Calculated properties

According to r2SCAN-D4//PBE0-D3(BJ), gaseous RuF4 has a ΔET–Q (E_triplet − E_quintet) of 68.3 kJ/mol and an energy of the singlet relative to the quintet of 96.7 kJ/mol.

At the optB88-vdW//rev-vdW-DF2 level, the reaction CH3CH* → CH3* + CH* on Al/Rh-terminated RhAl(110) (remark: the same calculation in rev-vdW-DF2 missed its lab check) shows an activation energy (Ea) relative to the adsorbed reactant state of 1.31 eV.

According to optB88-vdW//r2SCAN+rVV10, the reaction toluidine → C7H8N* + H* (by C-H scission, with the H going to the surface's N; toluidine = p-toluidine) on bare TiN(100) (1.16 nm² cell) (remark: not checked against measurements) has a reaction energy with the products still adsorbed, referenced to the separated reactants of -0.34 eV.

According to scalar-relativistic r2SCAN, a pair of neutral O and Ar atoms in vacuum (lowest electronic state found) has an energy of the next electron configuration found above the lowest at 0.35 Å separation of 0.03 eV, an energy of the next electron configuration found above the lowest at 0.4 Å separation of 0.87 eV, an energy of the next electron configuration found above the lowest at 1.8 Å separation of 0.10 eV, an energy of the next electron configuration found above the lowest at 2.2 Å separation of 0.82 eV, an energy of the next electron configuration found above the lowest at 2.4 Å separation of 0.44 eV and an energy of the next electron configuration found above the lowest at 2.6 Å separation of 0.24 eV.